formula & space group & case & method & remark & result \\
\hline
antipolar orthorhombic (Pbca) ZrO2 with Ti on 6.25% of the cation sites & - & stress-free, one quasi-random Zr30Ti2O64 cell & HSE06 on r²SCAN+rVV10 geometries & not checked against measurements & calculated electronic band gap (counting any defect levels) 4.65 eV \\
free-standing h-BN monolayer with one B vacancy and one Ne atom on its surface & - & physisorbed & rev-vdW-DF2 on r²SCAN+rVV10 geometries & - & total spin moment M_s 1 Bohr magnetons; size of the largest atomic moment that opposes the main one (in its PAW sphere) 0.38 μB; size of the largest atomic moment (in its PAW sphere) 0.52 μB \\
surface reaction Al(CH₃)₂Cl* + Ti(CH₃)Cl₃* → Al(CH₃)₂Cl₂* + Ti(CH₃)Cl₂* on the Al-terminated γ-TiAl(110) surface & - & - & rev-vdW-DF2 & the saddle is only one stage's, and another may be higher; DFT didn't follow the whole path & d(Ti–Cl) at the transition state for the bond being cleaved 3.28 angstrom; TS Al···Cl distance (bond formation) 2.34 angstrom; abs(ν_imag) at the TS, rigid slab 45 cm-1; Bader charge on the adsorbate in the transition state (net) -1.89 e; zero-point energy contribution to the forward activation barrier -0.01 eV \\
defective α-AlF₃(011̄2) surface with one AlF₃ added as an ad-unit & - & reaction Al* + 3 F* + 2 PMe3(g) → AlF3(PMe3)2(g) at the added Al atom (originally bonded to 5 F), 1.92 nm² slab cell & RPBE//r²SCAN+rVV10 & not checked against measurements & energy change of the overall reaction per etched atom 0.21 eV \\
carbon-doped oxide (SiCOH) with one CH3 for every three Si (amorphous Si₃₀C₁₀O₅₅H₃₀ model) & - & one H2O molecule, at rest in the deepest energy well of a single cell, centered 2.47 Å from the closest atom of the undisturbed matrix, with a closest contact of 1.90 Å between H and O & r²SCAN+rVV10 & the glass is a bond-switching model & highest harmonic frequency of the guest (host atoms fixed) 3780 cm-1; 2nd highest harmonic vibrational wavenumber of the guest in the rigid glass 3680 cm-1; 3rd highest harmonic frequency of the guest (host atoms fixed) 1640 cm-1; harmonic vibrational frequency of the guest's 4th highest mode with the glass atoms frozen 510 cm-1; harmonic vibrational frequency of the guest's 5th highest mode with the glass atoms frozen 390 cm-1; harmonic vibrational frequency of the guest's 6th highest mode with the glass atoms frozen 370 cm-1 \\
dangling bond of C3≡Si• type near the Al₂O₃/4H-SiC(0001) interface & - & 0.9 Å into the 4H-SiC from interface 1, the Si face, (0001), of 4H-SiC against Al2O3, total charge 0, reaction: Si• + H2 → Si-H + H & HISS & one path at one site in one model; the end was held apart, and is no minimum; the same calculation in HSE06 missed its lab check & final-state energy relative to the isolated neutral dangling bond and gas-phase H₂ 1.13 eV \\
Ag & Fm-3m & jump of one solute In atom into a neighboring Ag vacancy, 2.9 Å jump with fractional vector 0, 0.5, 0.5 & PBEsol & not checked against measurements & migration energy E_m 0.48 eV \\
freestanding HfO₂ membrane with (1̄01) faces and 8 cation layers, derived from the monoclinic P21/c polymorph & - & HCl adsorbed on both faces, 1 per 35 Å² on each & r²SCAN on r²SCAN+rVV10 geometries & not checked against measurements; sensitive to the arrangement of H & absolute difference in E_vac between the top and bottom surfaces 0.01 eV \\
2H-WSe₂ & P6₃/mmc, no. 194 & Cl_Se-Cl_Se, 2H polytype, at the measured lattice, charge 0, atom: W with 2 Cl at 2.52 to 2.53 Å, 4 Se at 2.55 Å and 2 W at 2.92 Å, 2.5 Å from the defect & r2SCAN & - & ground-state Bader charge of W 1.08 e; Bader charge difference Δq of W (defective minus pristine crystal) 0.00 e \\
single Ni adatom at a square-microfacet (A-type) step on the Co(0001) surface & - & - & r²SCAN+rVV10 & - & E(step foot) − E(terrace) -0.770 eV \\
Si(100) 2×1 with both atoms of every dimer bearing one H & - & etch step (*Si)2SiF2 + HF(g) + HF(g) → (*Si)SiF3 + *SiH + HF(g) (HF breaking the Si-Si back bond, with a second HF as the proton's relay; once the site has reacted with 1 HF), 1.18 nm² slab cell & HSE06-D3(BJ)//r²SCAN+rVV10 & not checked against measurements; other bonds change too & energy of reaction between the separated reactants and the separated products -1.06 eV; reaction energy from the separated reactants to the adsorbed products, before desorption -1.28 eV; energy to desorb the gaseous product 0.22 eV \\
N/Al₃Ti(110) adlayer system with atomic N on the Al termination & - & slab cell with a surface area of 1.4 nm² & rev-vdW-DF2 & - & work function at a coverage of 0.7 per nm² 4.26 eV; mean Bader charge per adsorbate at 0.7 per nm² -2.00 e \\
anatase TiO₂ & - & F_O-N_O, charge 0, atom: N with 3 Ti at 1.89 to 1.92 Å, part of the defect & PBEsol ΔSCF on r²SCAN geometries & such values missed their lab check & N 1s core-level shift with respect to N_O in the -1 charge state 0.10 eV \\
gaseous SnH3Et & - & name: ethyltrihydridotin & ωB97X-D3(BJ) & - & E_ZPE 2.337 eV \\
the gas-phase dissociative ionization e⁻ + Si(O)HMe → Si(O)Me + H⁺ + 2 e⁻ & - & - & r²SCAN-D4//ωB97X-D3(BJ) & not checked against measurements & 0 K thermochemical threshold energy 17.00 eV \\
substitutional nitrogen impurity (N_O) in an amorphous oxide of In and Ga in the atomic ratio 3:1 & - & E_F = E_CBM, μ referenced to ½N₂ and ½O₂ & HISS & a learned potential made the glass; not checked against measurements, and a related check on crystals missed & root-mean-square deviation of the formation energy from its site average, charge +1 0.45 eV; root-mean-square deviation of the formation energy from its site average, charge -1 0.36 eV \\
gaseous GeCl3(OiPr)⁺ & - & doublet, cation of: trichloro(isopropoxy)germane & ωB97X-D3(BJ) & the ion is at best metastable & largest Cl–Ge–O bond angle 105 ° \\
anatase TiO₂ co-doped with 2 Al substituting for Ti and 2 interstitial Li per 8 formula units & - & energetically most favorable arrangement found, stress-free (P4̄m2), referred to the ideal anatase cell with a ≤ b & PBEsol on r²SCAN+rVV10 geometries & this method missed its lab check & optical dielectric constant along the a axis 6.10; high-frequency dielectric constant along b 6.10; electronic (ion-clamped) permittivity along c 5.23 \\
fluorine substituting for oxygen in amorphous indium gallium zinc oxide (In:Ga:Zn = 1:2:1) & - & O position with an original first shell of Ga at 1.83 Å, In at 2.06 Å and Zn at 2.19 Å, E_C − E_F = 0, w.r.t. ½F₂ and ½O₂ & DD-PBE0 & a learned potential made the glass; not checked against measurements; one site in one model; may include the glass's own relaxation; includes a lasting rearrangement of the glass & E^f (q = -1) -0.30 eV \\
bare Ru(0001) slab & - & reaction MoO2Cl2 → MoO2Cl* + Cl* at a full inhibitor layer of bis(dimethylamino)dimethylsilane (bound by SiMe2(NMe2)2 → SiC6H17N2* + ½ H2; 1.9 per nm²), in-plane cell area 1.57 nm² & r²SCAN+rVV10 & not checked against measurements; the inhibitors move aside, over an unknown barrier; the top may be a constrained point on the way into the layer & apparent activation energy relative to the separated reactants -0.79 eV \\
In_6/α-cristobalite SiO₂(101) with 4.9 single Si–OH groups per nm² & - & not reacted with the substrate & r²SCAN+rVV10 & this method missed its lab check; the flat form isn't level & energy of the heaped or upright form less the flat-lying form -0.22 eV \\
isolated neutral N–K atom pair & - & lowest-lying state found, unrestricted orbitals & scalar-relativistic r²SCAN & - & ⟨S**2⟩ at r = 0.8 Å 0.00; ⟨S**2⟩ at r = 0.9 Å 0.00; ⟨S**2⟩ at r = 1 Å 0.00; ⟨S**2⟩ at r = 1.1 Å 0.00; ⟨S**2⟩ at r = 1.2 Å 0.00; ⟨S**2⟩ at r = 1.3 Å 0.00 \\
the gas-phase ion-pair formation e⁻ + Ti(vinyl)Cl3 → Ti(vinyl)Cl2⁺ + Cl⁻ + e⁻ & - & - & ωB97M-V//ωB97X-D3(BJ) & not checked against measurements & 0 K thermochemical threshold energy 8.24 eV \\
trigonal W₂C & P3̄1m, no. 162 & point defect Ag_C, most favorable crystallographically distinct site, rich conditions limited only by the pure elements or spontaneous vacancies, no other intermetallics or compounds included & RPBE on r²SCAN geometries & not checked against measurements & dissolution energy of Ag from bulk Ag (W-rich) 6.19 eV; dissolution energy of Ag from bulk Ag (C-rich) 6.29 eV \\
bare W(110) & - & (cyclopentadienyl)tris(dimethylamido)hafnium adsorbed on a full inhibitor layer of trimethoxy(propyl)silane (bound by Si(nPr)(OMe)3 → SiC5H13O2* + CH2O* + ½ H2; 2.0 per nm²), less one molecule per cell,, 1.48 nm² cell & transition-state theory on r²SCAN+rVV10 & not checked against measurements; the reference layer relaxed to a lower form; with estimated vibrations & activation energy of non-dissociative desorption at 250 °C (Arrhenius) 1.93 eV; log10 of the pre-exponential for desorption of the adsorbed molecule without reaction, in s⁻¹, at 250 °C 24.0; log10 of the rate coefficient for molecular desorption in s⁻¹ at 150 °C 1.0; log10 of the rate coefficient for molecular desorption in s⁻¹ at 250 °C 5.4; log10 of the rate coefficient for molecular desorption in s⁻¹ at 350 °C 8.4 \\
conversion of SiF₂(OH)(CH₃) and H₂O to CH₄ and SiF₂(OH)₂ in an aqueous medium & - & 1 M undissociated species in pure water, implicit solvent only & ωB97M-V/C-PCM//B3LYP-D4 & checked against only a few measurements & G(products) − G(reactants) at 25 °C -96.9 kJ mol⁻¹ \\
dissociative attachment of a free electron to HfCl₃(NCO) (gas phase, products HfCl₂(NCO)⁻ and Cl) & - & - & PBE0-D3(BJ)//ωB97X-D3(BJ) & not checked against measurements & 0 K thermochemical threshold energy 4.00 eV \\
Si-terminated Mo₃Si(110) with an adlayer of SiCl & - & slab cell with a surface area of 1.35 nm² & rev-vdW-DF2 & at best metastable in rev-vdW-DF2; lies above a mixture of thinner and denser layers in rev-vdW-DF2 & work function at a coverage of 10.3 per nm² 5.37 eV; mean Bader charge per adsorbate at 10.3 per nm² -0.06 e; work function at a coverage of 11.1 per nm² 5.61 eV; mean Bader charge per adsorbate at 11.1 per nm² -0.04 e \\
the reaction SiH2Cl2* → SiH2Cl* + Cl* on Co/Si-terminated CoSi(100) precovered with 8.5 Cl per nm² & - & 1.17 nm² cell & harmonic transition-state theory on optB88-vdW//rev-vdW-DF2 & the same calculation in rev-vdW-DF2 missed its lab check on clean surfaces' barriers; the layer rearranges into a higher form than its reference, and a lower one may exist & log10 of the reactive sticking coefficient at 300 °C, neglecting site blocking by the layer -31.0 \\
cuprostibite (Cu₂Sb) & - & r2SCAN-relaxed structure & LAK + Boltzmann transport with a constant mean free path & not checked against measurements & transverse orbital magnetoresistance Δρ/ρ at Bλ = 100 T nm (averaged over three axes) 1.1 %; transverse orbital magnetoresistance Δρ/ρ at Bλ = 1000 T nm (averaged over three axes) 32 %; longitudinal orbital magnetoresistance Δρ/ρ at Bℓ = 100 T nm, averaged over three axes 0.43 %; longitudinal orbital magnetoresistance Δρ/ρ at Bℓ = 1000 T nm, averaged over three axes 12 % \\
gas-phase reaction Mn(MeCp)(CO)3 + H2O → Mn(OH)(CO)3 + MeCpH & - & - & ωB97M-V//PBE0-D3(BJ) & not checked against measurements; the saddle lies below the separated products; the barrier from the reactants' complex may be much higher & single-step enthalpy barrier at 298 K from separated reactants 200.3 kJ mol⁻¹; Δ‡G (one step, 298 K, 1 bar, from separated reactants) 242 kJ mol⁻¹; Δ‡G (one step, 500 K, 1 bar, from separated reactants) 272 kJ mol⁻¹; Δ‡G (one step, 700 K, 1 bar, from separated reactants) 301 kJ mol⁻¹ \\
low-density amorphous structure of InGaZnO₄ at 5.24 grams per cubic centimetre & - & O atom (bonded to 2 In and 1 Zn; 3.17 Å from the defect) at an O vacancy (charge 0; the missing O was bonded to 1 In, 1 Ga and 1 Zn; nearest metals In at 1.4 Å, Ga at 1.4 Å, Zn at 2.6 Å, Zn at 3.4 Å and Zn at 3.5 Å) & r2SCAN & not checked against measurements; a learned potential made the glass; with the core hole its sign may differ & initial-state contribution to the O 1s binding energy shift from the average over O atoms in the defect-free film -0.21 eV; initial-state contribution to the O 1s binding energy shift, referenced to the same atom with no defect present -0.01 eV \\